First-principles data

Q: What does r²SCAN on HSE06 geometries give for the Ge–H complex (Ge_Si–H_i) in 4H-SiC [#186] (4H polytype, charge 0, spin 1/2, on the quasi-cubic site of Si, about Cs symmetry, nucleus: Si with 4 C at 1.87 to 1.89 Å, 3.97 Å from the atom with the most spin, mean of 2 alike) (remark: this charge is never the stable one; the isotropic part lacks core polarization)?
A: The isotropic HFCC of ²⁹Si is -32.5 MHz and the anisotropic ²⁹Si hyperfine constant b (A∥ = a + 2b) is -3.19 MHz.

Q: What does r²SCAN on HSE06 geometries give for an interstitial Tc atom (Tc_i) in diamond cubic Si [#227] (charge -1, spin 1, about Td symmetry, nucleus: Si with 4 Si at 2.35 to 2.36 Å, 8.17 Å from the atom with the most spin, mean of 12 alike) (remark: sensitive to the k-mesh; the isotropic part lacks core polarization)?
A: The isotropic HFCC of ²⁹Si is -2.88 MHz and the anisotropic ²⁹Si hyperfine constant b (A∥ = a + 2b) is -0.23 MHz.

Q: What does HSE06 hybrid DFT give for Zr on Si's site in β-Si3N4 [P63/m] (charge -1, spin 1/2, about Cs symmetry, nucleus: Si with 4 N at 1.67 to 1.76 Å, 2.93 Å from the atom with the most spin, mean of 2 alike) (remark: the isotropic part lacks core polarization)?
A: The isotropic HFCC of ²⁹Si is -1.40 MHz and the anisotropic ²⁹Si hyperfine constant b (A∥ = a + 2b) is -3.99 MHz.